Within transition-state theory on r²SCAN+rVV10, the reaction GaCl3(g) + H* → GaCl2* + HCl(g) (exchange with a surface group; the two bonds swap partners) at a surface Si atom on hydrogen-passivated silicon (001) surface with 2×1 periodicity (2.36 nm² surface cell) (remark: not checked against measurements) is found to have a log10 of the rate constant of crossing the barrier in s⁻¹ (from the adsorbed state, 800 °C) of 7.8 and a log10 of the rate constant of crossing the barrier in s⁻¹ (from the adsorbed state, 1000 °C) of 8.6.